{"compound": "Nb2SnGeO8", "space_group": "#35", "method": "PBEsol", "E_f [eV atom⁻¹]": -2.17}
{"compound": "V3TaNb2C6", "space_group": "P-6", "method": "optB88-vdW", "remark": "doubtful: it includes the strain energy of another functional's geometry", "E_f [eV atom⁻¹]": -0.08}
{"compound": "MoSnTe4", "space_group": "#156", "method": "LDA+SOC", "remark": "doubtful: it includes the strain energy of another functional's geometry", "E_f [eV atom⁻¹]": 0.07}
{"compound": "InAl2AsSb2", "space_group": "#8", "method": "PBEsol", "E_f [eV atom⁻¹]": -0.17}
{"compound": "ScIn2P2As", "space_group": "#187", "method": "LDA", "E_f [eV atom⁻¹]": -0.24}
{"compound": "K2Li8NbVO10", "space_group": "#1", "method": "PBEsol", "E_f [eV atom⁻¹]": -2.24}
{"compound": "WMoN2", "space_group": "#164", "method": "PBEsol", "E_f [eV atom⁻¹]": -0.53}
{"compound": "PbSnSb2", "space_group": "#187", "method": "rSCAN", "remark": "doubtful: it includes the strain energy of another functional's geometry", "E_f [eV atom⁻¹]": 0.11}
{"compound": "Pb2OFCl", "space_group": "Cmme", "method": "PBE", "E_f [eV atom⁻¹]": -1.60}
{"compound": "Rb2Se5", "space_group": "#19", "method": "PBEsol+D3(BJ)", "remark": "doubtful: it includes the strain energy of another functional's geometry", "E_f [eV atom⁻¹]": -0.52}
{"compound": "In3Al5N8", "space_group": "#8", "method": "PBEsol", "E_f [eV atom⁻¹]": -0.84}
{"compound": "VCr2Ta3C6", "space_group": "#143", "method": "SevenNet-0 (machine-learned potential)", "E_f [eV atom⁻¹]": -0.02}
{"compound": "Ba2LaTaO6", "space_group": "#12", "method": "LDA", "remark": "doubtful: it includes the strain energy of another functional's geometry", "E_f [eV atom⁻¹]": -3.42}
{"compound": "ZrSi2C2Sn", "space_group": "P3m1", "method": "PBEsol", "E_f [eV atom⁻¹]": 0.29}
{"compound": "Ta2MoSi6", "space_group": "#21", "method": "MACE-MPA-0 (machine-learned potential)", "E_f [eV atom⁻¹]": -0.48}
{"compound": "NaHP2O6", "space_group": "#155", "method": "PBEsol", "E_f [eV atom⁻¹]": -1.37}